crystal & space group & theory & result \\
\hline
MnNiPI & P3m1 & PBE & density 6.114 g/cm³; mean distance to the nearest neighbour 2.473 Å; lattice constant a 3.612 Å; lattice constant c 6.525 Å; mean distance from the Ni site to its 4 nearest neighbours 2.335 Å \\
Zr$_5$C$_2$N$_3$ & C2/m & r2SCAN & density 6.948 g/cm³; mean distance to the nearest neighbour 2.299 Å; lattice constant a 10.38 Å; lattice constant b 4.629 Å; lattice constant c 7.339 Å; β of the conventional cell 135.0 ° \\